Computed values

Calculations on Rh4Sc4Y5 (space group I4/m) with DFT-r2SCAN yield a wavelength of the dip in reflectivity of 570 nm and a R_min at the reflectivity dip of 45 %.
Calculations on Y6Ag2In (space group Immm) with DFT-r2SCAN yield a total magnetic moment per atom of 0.00 μ_B/atom.
With DFT-r2SCAN, we obtain for Sn2W3V3 (space group R32) an absorption cross section per particle volume (C_abs/V) for a small sphere immersed in water, 400 to 700 nm of 10 μm²/μm³ and an absorption cross section per particle volume (C_abs/V) for a small sphere immersed in water, 700 to 1350 nm of 3.1 μm²/μm³.
With DFT-r2SCAN, we obtain for Cu4MgSc2Y (space group R-3m) a real part ε1 of the complex permittivity for 633 nm light of -5.2 and an imaginary part of the relative permittivity at 633 nm of 10.
Calculations on SnAl2Pd7 (space group I4/mmm) with DFT-r2SCAN yield a plasma energy of 4.46 eV, a √⟨v_F²⟩ of 6.66 ×10⁵ m/s, an interconnect figure of merit ρλ of 17.7 ×10⁻¹⁶ Ω m², a lowest free-carrier plasma energy of 4.26 eV, a plasma frequency along the direction where it is highest of 4.56 eV and a resistivity scaling figure of merit ρλ for the best axis of 17.6 ×10⁻¹⁶ Ω m².
With DFT-r2SCAN, we obtain for AgBa4 (space group Pm-3m) an EFG tensor eigenvalue Vzz for Ag of 0.00 ×10²¹ V/m².
Calculations on CaC2 (space group C2/m) with DFT-r2SCAN yield a mean Bader basin volume V_Bader of Ca of 13.0 Å3 and a mean Bader basin volume V_Bader of C of 17.4 Å3.
With DFT-r2SCAN, we obtain for AlCoY3 (space group C2/m) a NN Co–Co separation of 2.29 Å, a NN Al–Al separation of 2.61 Å and a closest Y–Co contact distance of 2.77 Å.